Simulation summary

Br6In2KLa (R3) | DFT-PBEsol | hole mass (harmonic mean over directions) 1.262 m_e | shear modulus (Hill average) 2.80 GPa | Young's modulus (Hill average) 7.83 GPa | elastic constant C11 21.11 GPa | elastic constant C12 16.96 GPa | elastic constant C13 10.46 GPa
Cu2LaPt (R3m), in the LaNiCu2 lattice | BLYP | density of states within about 0.2 eV of the Fermi level 0.400 states/eV per atom | mean Fermi velocity 4.843 10⁵ m/s
Pt5Rh (P4/mmm) | DFT (LDA) | density of states within about 0.2 eV of the Fermi level 1.797 states/eV per atom
O4W2Zn (Fd-3m), -1.5% (111) biaxial strain | DFT-r2SCAN | volume 11.0 Å³/atom
SnBi4S7 (P-3m1) | vdW-DF-cx | volume 25.3 Å³/atom
Ga3Ge2IrMg3 (P-62m) | mBEEF | energy of formation -0.32 eV/atom
Zr3CuPtNiAl3 (P-6) | DFT-r2SCAN | volume 16.7 Å³/atom
ErFe2Si2 (I4/mmm) | rev-vdW-DF2+U (remark: doubtful) | density of states within about 0.2 eV of the Fermi level 0.979 states/eV per atom
Au2RhSc (P4/mmm), uniaxial strain ∥ [110]: +3% | DFT-HSE06 | volume 16.6 Å³/atom
Ti3Se2S4 (C2/m) | HSE06+D3(BJ) | volume 18.8 Å³/atom
Co3GeLa2 (R-3m) | PET-OMat-S (machine-learned potential) | energy of formation -0.25 eV/atom
AgCuSi (P-6m2) | SevenNet-0 (machine-learned potential) (remark: doubtful: it relaxed to a cell whose proportions differ from the given one's by over 8%) | shear modulus (Hill average) 17.43 GPa | Young's modulus (Hill average) 49.53 GPa | elastic constant C11 174.0 GPa | elastic constant C12 128.3 GPa | elastic constant C13 88.94 GPa | elastic constant C33 91.11 GPa
YRuZn (P-6m2) | RPA@r²SCAN | energy of formation -0.27 eV/atom
GaIn3Te4 (Cmcm) | SevenNet-0 (machine-learned potential) | volume 32.8 Å³/atom
MnRuW2 (Fm-3m) | HSE12 (remark: doubtful: the cell isn't fully relaxed) | net moment 0.79 μB/atom
Ta5W (P4/mmm) | DFT-PBEsol | density of states within about 0.2 eV of the Fermi level 1.126 states/eV per atom
CaCd2GeSi (I4mm) | MACE-MPA-0 (machine-learned potential) | elastic constant C44 2.14 GPa | Poisson's ratio (Hill average) 0.414
Hg3S2Se (P63mc) | r²SCAN+D3(BJ)-ATM | theoretical band gap 0.00 eV
RuTa4W (P4/mmm) | DFT-r2SCAN | resistivity from phonons at 300 K (in the basal plane) 9.344 μΩ cm | resistivity from phonons at 300 K (along c) 19.20 μΩ cm | electron-phonon coupling constant λ 0.380 | electrons' mean free path at 300 K 11.93 nm
PtRh4Ti (F-43m) | DFT (LDA) (remark: doubtful: it includes the strain energy of another functional's geometry) | energy of formation -0.06 eV/atom
Sc4TiVPt6 (C2/m) | PET-OMat-S (machine-learned potential) | energy of formation -0.98 eV/atom
AgSiY2 (Amm2) | DFT-r2SCAN | energy of formation -0.60 eV/atom
iron diantimonide (I4/mcm), in the FeBi2 lattice | TM | density of states within about 0.2 eV of the Fermi level 0.613 states/eV per atom | spin polarisation near the Fermi level -33.92 % | largest spin moment on one atom 2.658 μB
MoSi8TiW2 (Cmmm) | PET-OMat-S (machine-learned potential) | bulk modulus 188 GPa